DFT results

Q: What does N12 give for Co2Pd3 (space group R-3m)?
A: The total magnetic moment per atom is 0.8 Bohr magnetons per atom.

Q: What does GGA-PBEsol give for a (100) film of TiRhSi (about 12 Å thick, with Nb for the outermost Ti)?
A: The total magnetic moment per atom is 0.1 Bohr magnetons per atom.

Task: estimate the r²SCAN result for CuNi3V4O14 (space group P1).
Answer: total magnetic moment per atom 0.3 Bohr magnetons per atom

Task: estimate the r²SCAN+rVV10 result for the (11-20) face of MnBaP₂S₈ (space group P-3) (8.7 Å thick film) (remark: doubtful: the cell isn't fully relaxed).
Answer: total magnetic moment per atom 0.2 Bohr magnetons per atom

Task: estimate the GGA-PBEsol result for the (100) surface of Fe2Co2Ni (space group I4mm) (4.9 Å film).
Answer: total magnetic moment per atom 1.9 Bohr magnetons per atom

Q: What does r²SCAN give for the (10-11) face of Ru₂Co₅ intermetallic (space group R-3m) (11.0 Å thick film)?
A: The total magnetic moment per atom is 1.4 Bohr magnetons per atom.

Q: What does GGA-PBEsol give for the (0001) face of neptunium trichloride (NpCl₃) (space group P6₃/m) (6.3 Å thick film)?
A: The total magnetic moment per atom is 1.0 Bohr magnetons per atom.

Task: estimate the r²SCAN result for Co₂PdAu₅Ni₆ intermetallic (space group C2).
Answer: total magnetic moment per atom 0.6 Bohr magnetons per atom

Task: estimate the r²SCAN result for the (010) face of yttrium chromium manganese oxide Y₂CrMnO₆ (space group P2₁/c) (11.3 Å thick film) (remark: not the ground state).
Answer: total magnetic moment per atom 0.7 Bohr magnetons per atom

Task: estimate the LDA result for the vanadium selenide VSe₅ (space group Cmcm).
Answer: total magnetic moment per atom 0.2 Bohr magnetons per atom

Task: estimate the r²SCAN result for MnCo₄Ni₄ intermetallic (space group I4/mmm).
Answer: total magnetic moment per atom 1.5 Bohr magnetons per atom

Q: What does GGA-PBEsol give for WCo₃ intermetallic (space group Pmmn)?
A: The total magnetic moment per atom is 0.3 Bohr magnetons per atom.

Task: estimate the v2-sregTM result for Fe₂Co intermetallic (space group P-3m1).
Answer: total magnetic moment per atom 2.3 Bohr magnetons per atom

Task: estimate the PBEsol+SOC result for the (0001) face of Ta₂Co₃Au₂ intermetallic (space group R-3m) (13.3 Å thick film).
Answer: total magnetic moment per atom 0.1 Bohr magnetons per atom

Task: estimate the r²SCAN result for Co₈Al intermetallic (space group I4/mmm).
Answer: total magnetic moment per atom 1.5 Bohr magnetons per atom

Q: What does HISS give for the (11-20) face of MgCo₄Ga₃ intermetallic (space group R-3m) (6.1 Å thick film)?
A: The total magnetic moment per atom is 0.8 Bohr magnetons per atom.

Q: What does r²SCAN give for the (11-20) surface of PtPdNi2 (space group R-3m) (6.7 Å film)?
A: The total magnetic moment per atom is 0.7 Bohr magnetons per atom.

Task: estimate the r²SCAN result for the (001) face of CmAs (space group Fm-3m) (8.7 Å thick film).
Answer: total magnetic moment per atom 3.5 Bohr magnetons per atom

Q: What does HISS give for the (110) face of Sc₄CoCu₃ intermetallic (space group P4/mmm) (8.9 Å thick film)?
A: The total magnetic moment per atom is 0.0 Bohr magnetons per atom.

Task: estimate the HSE06 result for the (110) face of iron cobalt germanide Fe₂CoGe (space group F-43m) (6.0 Å thick film).
Answer: total magnetic moment per atom 1.9 Bohr magnetons per atom

Q: What does HSE06+D3 give for the lead manganese iodide PbMn₂I₆ (space group C2/m)?
A: The total magnetic moment per atom is 1.1 Bohr magnetons per atom.

Task: estimate the HISS result for the (100) face of MnSr₂O₃Cl (space group P4/nmm) (3.9 Å thick film).
Answer: total magnetic moment per atom 0.6 Bohr magnetons per atom

Task: estimate the r²SCAN+rVV10 result for MoRhCo₂ intermetallic (space group P3m1).
Answer: total magnetic moment per atom 0.9 Bohr magnetons per atom

Task: estimate the BEEF-vdW result for Pd₄Pt₂Fe₄CrMn (space group P-1).
Answer: total magnetic moment per atom 1.6 Bohr magnetons per atom